Computed values

ordered RbSbS₀.₅Se₁.₅ [P1], I replacing Se (site 1 of 3), 1 of 12 replaced by DFT (r2SCAN) → energy of substitution 0.16 eV